DFT results

TiVN [No. 156] by DFT-r2SCAN → ρλ perpendicular to the c-axis 27.92 10⁻¹⁶ Ω m², product of resistivity and electron mean free path along the c direction 21.75 10⁻¹⁶ Ω m²
LaNiGe2 [R-3m] by SG4 → ρλ perpendicular to the c-axis 19.16 10⁻¹⁶ Ω m², product of resistivity and electron mean free path along the c direction 18.77 10⁻¹⁶ Ω m²
K [Im-3m], +2% biaxial strain in the (001) plane, other dimensions held by DFT (LDA) → ρλ perpendicular to the c-axis 19.62 10⁻¹⁶ Ω m², product of resistivity and electron mean free path along the c direction 19.62 10⁻¹⁶ Ω m², energy relative to the unstrained structure 2.351 meV/atom, average in-plane stress (σ_xx + σ_yy)/2 (tensile > 0) 0.308 GPa
AgIrZn2 [No. 119], keeping the MgIrZn2 lattice by DFT-PBEsol → ρλ perpendicular to the c-axis 12.38 10⁻¹⁶ Ω m², product of resistivity and electron mean free path along the c direction 7.775 10⁻¹⁶ Ω m²
ScHf3Zr2 [No. 189] by DFT-PBEsol → ρλ perpendicular to the c-axis 18.31 10⁻¹⁶ Ω m², product of resistivity and electron mean free path along the c direction 21.26 10⁻¹⁶ Ω m², Voigt-Reuss-Hill Poisson ratio ν_VRH 0.268, v_L (polycrystal) 4.238 km/s, S-wave velocity of the polycrystalline material 2.388 km/s, Debye temperature from elastic constants 282.2 K
ZnScSe2 [No. 166] by DFT-PBEsol → ρλ perpendicular to the c-axis 27.03 10⁻¹⁶ Ω m², product of resistivity and electron mean free path along the c direction 13.32 10⁻¹⁶ Ω m²
YB [No. 166] by DFT-PBEsol → ρλ perpendicular to the c-axis 8.686 10⁻¹⁶ Ω m², product of resistivity and electron mean free path along the c direction 21.64 10⁻¹⁶ Ω m²
ZnCu [No. 187] by vdW-DF2 → ρλ perpendicular to the c-axis 6.950 10⁻¹⁶ Ω m², product of resistivity and electron mean free path along the c direction 7.808 10⁻¹⁶ Ω m²
NbTiZnIn [No. 99] by DFT-PBEsol → ρλ perpendicular to the c-axis 10.71 10⁻¹⁶ Ω m², product of resistivity and electron mean free path along the c direction 45.42 10⁻¹⁶ Ω m², Voigt-Reuss-Hill Poisson ratio ν_VRH 0.291, v_L (polycrystal) 5.264 km/s, S-wave velocity of the polycrystalline material 2.858 km/s, Debye temperature from elastic constants 370.0 K
WRh [P4/mmm] by r2SCAN+rVV10 → ρλ perpendicular to the c-axis 7.422 10⁻¹⁶ Ω m², product of resistivity and electron mean free path along the c direction 8.639 10⁻¹⁶ Ω m²
RuNiIr [No. 107] by DFT-r2SCAN → ρλ perpendicular to the c-axis 4.270 10⁻¹⁶ Ω m², product of resistivity and electron mean free path along the c direction 6.723 10⁻¹⁶ Ω m²
BaMg2Pt [No. 160] by DFT-r2SCAN → ρλ perpendicular to the c-axis 15.66 10⁻¹⁶ Ω m², product of resistivity and electron mean free path along the c direction 25.62 10⁻¹⁶ Ω m²
Zr2WV3 [R-3m] by DFT-PBEsol → ρλ perpendicular to the c-axis 9.449 10⁻¹⁶ Ω m², product of resistivity and electron mean free path along the c direction 7.434 10⁻¹⁶ Ω m², Voigt-Reuss-Hill Poisson ratio ν_VRH 0.398, v_L (polycrystal) 5.031 km/s, S-wave velocity of the polycrystalline material 2.068 km/s, Debye temperature from elastic constants 273.7 K
ZrHfRu [No. 107] by DFT-r2SCAN → ρλ perpendicular to the c-axis 8.253 10⁻¹⁶ Ω m², product of resistivity and electron mean free path along the c direction 20.21 10⁻¹⁶ Ω m²
NiLi3 [No. 123], keeping the NiAu3 lattice by DFT-r2SCAN → ρλ perpendicular to the c-axis 9.646 10⁻¹⁶ Ω m², product of resistivity and electron mean free path along the c direction 13.76 10⁻¹⁶ Ω m²
AgCu [R-3m] by optPBE-vdW → ρλ perpendicular to the c-axis 7.881 10⁻¹⁶ Ω m², product of resistivity and electron mean free path along the c direction 8.156 10⁻¹⁶ Ω m²
MgScTi [No. 156], keeping the MgScZr lattice by DFT-r2SCAN → ρλ perpendicular to the c-axis 17.80 10⁻¹⁶ Ω m², product of resistivity and electron mean free path along the c direction 70.46 10⁻¹⁶ Ω m²
LaPtGa3 [No. 107] by DFT-PBEsol → ρλ perpendicular to the c-axis 13.77 10⁻¹⁶ Ω m², product of resistivity and electron mean free path along the c direction 17.92 10⁻¹⁶ Ω m², Voigt-Reuss-Hill Poisson ratio ν_VRH 0.329, v_L (polycrystal) 4.044 km/s, S-wave velocity of the polycrystalline material 2.041 km/s, Debye temperature from elastic constants 252.6 K
Pd2Cu [No. 139], keeping the Au2Cu lattice by DFT-r2SCAN → ρλ perpendicular to the c-axis 7.744 10⁻¹⁶ Ω m², product of resistivity and electron mean free path along the c direction 10.11 10⁻¹⁶ Ω m²
BaLiCu2 [No. 160] by DFT-r2SCAN → ρλ perpendicular to the c-axis 14.55 10⁻¹⁶ Ω m², product of resistivity and electron mean free path along the c direction 33.83 10⁻¹⁶ Ω m²
Hf2PdPt3 [No. 99] by DFT-PBEsol → ρλ perpendicular to the c-axis 10.69 10⁻¹⁶ Ω m², product of resistivity and electron mean free path along the c direction 18.92 10⁻¹⁶ Ω m², Voigt-Reuss-Hill Poisson ratio ν_VRH 0.396
ZrNbIn [No. 107] by DFT-r2SCAN → ρλ perpendicular to the c-axis 12.88 10⁻¹⁶ Ω m², product of resistivity and electron mean free path along the c direction 17.22 10⁻¹⁶ Ω m²
YHfB4 [P6/mmm], 1 + 1 superlattice by DFT-PBEsol → ρλ perpendicular to the c-axis 11.44 10⁻¹⁶ Ω m², product of resistivity and electron mean free path along the c direction 15.39 10⁻¹⁶ Ω m², Voigt-Reuss-Hill Poisson ratio ν_VRH 0.131, v_L (polycrystal) 7.804 km/s, S-wave velocity of the polycrystalline material 5.085 km/s, Debye temperature from elastic constants 753.5 K
Ti3Hf [Amm2] by DFT-PBEsol (remark: doubtful: it relaxed to a cell whose proportions differ from the given one's by over 8%) → ρλ perpendicular to the c-axis 12.66 10⁻¹⁶ Ω m², product of resistivity and electron mean free path along the c direction 14.96 10⁻¹⁶ Ω m²
TiRh2Li [No. 123], keeping the TiRh2Zn lattice by DFT-PBEsol → ρλ perpendicular to the c-axis 11.48 10⁻¹⁶ Ω m²
SrMg2La [P4/mmm] by DFT-PBEsol → ρλ perpendicular to the c-axis 17.92 10⁻¹⁶ Ω m², product of resistivity and electron mean free path along the c direction 32.37 10⁻¹⁶ Ω m², Voigt-Reuss-Hill Poisson ratio ν_VRH 0.233
CaYSe2 [P4/mmm] by DFT-r2SCAN → ρλ perpendicular to the c-axis 18.04 10⁻¹⁶ Ω m², product of resistivity and electron mean free path along the c direction 20.37 10⁻¹⁶ Ω m²
YCu2Al3 [No. 191] by DFT-PBEsol → ρλ perpendicular to the c-axis 16.01 10⁻¹⁶ Ω m², product of resistivity and electron mean free path along the c direction 22.34 10⁻¹⁶ Ω m², Voigt-Reuss-Hill Poisson ratio ν_VRH 0.218, v_L (polycrystal) 6.383 km/s, S-wave velocity of the polycrystalline material 3.831 km/s, Debye temperature from elastic constants 498.4 K
Cd2PtAg [No. 123], keeping the Mg2PtAg lattice by DFT-r2SCAN → ρλ perpendicular to the c-axis 8.909 10⁻¹⁶ Ω m², product of resistivity and electron mean free path along the c direction 11.71 10⁻¹⁶ Ω m²
ZrHf2Mo [No. 123], keeping the ZrTi2Mo lattice by DFT-PBEsol → ρλ perpendicular to the c-axis 4.558 10⁻¹⁶ Ω m², product of resistivity and electron mean free path along the c direction 8.079 10⁻¹⁶ Ω m²
RhCu5 [No. 155] by DFT-PBEsol → ρλ perpendicular to the c-axis 10.30 10⁻¹⁶ Ω m², product of resistivity and electron mean free path along the c direction 11.39 10⁻¹⁶ Ω m², Voigt-Reuss-Hill Poisson ratio ν_VRH 0.355, v_L (polycrystal) 5.172 km/s, S-wave velocity of the polycrystalline material 2.452 km/s, Debye temperature from elastic constants 360.6 K
LaZnAsN [R3m] by DFT-r2SCAN → ρλ perpendicular to the c-axis 15.87 10⁻¹⁶ Ω m², product of resistivity and electron mean free path along the c direction 21.50 10⁻¹⁶ Ω m²